First-principles data

Ti3Nb3Au2 (R32)
functional: HSE06
calculated bandgap: 0.00 eV